Computed values

Task: estimate the B2GP-PLYP-D3(BJ)//ωB97X-D3(BJ) result for gaseous GaCl2(NEtMe) (name: dichloro(ethylmethylamido)gallium) (remark: not checked against measurements).
Answer: adiabatic ionization energy 8.28 eV, adiabatic electron affinity 1.12 eV and anion vertical detachment energy 2.23 eV

Q: What does r2SCAN-D4//ωB97X-D3(BJ) give for gaseous tBuI (name: tert-butyl iodide)?
A: The adiabatic ionization energy is 8.67 eV.

Task: estimate the r2SCAN-D4//ωB97X-D3(BJ) result for gaseous GaCl(NEtMe) (name: chloro(ethylmethylamido)gallium) (remark: not checked against measurements; the ion is at best metastable).
Answer: adiabatic ionization energy 7.00 eV

Q: What does ωB97M-V//ωB97X-D3(BJ) give for gaseous GeF3(OH2) (name: aquatrifluorogermanium) (remark: not checked against measurements)?
A: The adiabatic ionization energy is 7.76 eV.

Q: What does ωB97M-V//ωB97X-D3(BJ) give for gaseous HOPHO2 (remark: not checked against measurements)?
A: The adiabatic ionization energy (the cation is rearranged) is 7.04 eV.

Q: What does r2SCAN-D4//ωB97X-D3(BJ) give for gaseous HCOOMe (name: methyl formate)?
A: The adiabatic ionization energy is 10.50 eV.

Task: estimate the r2SCAN-D4//ωB97X-D3(BJ) result for gaseous Sc(NH2) (name: amidoscandium) (remark: not checked against measurements).
Answer: adiabatic ionization energy 5.87 eV, vertical electron affinity 0.42 eV, adiabatic electron affinity 0.49 eV and anion vertical detachment energy 0.60 eV

Task: estimate the ωB97M-V//ωB97X-D3(BJ) result for gaseous CH3NCCHC(CH3)NCH3 (remark: not checked against measurements).
Answer: adiabatic ionization energy 7.27 eV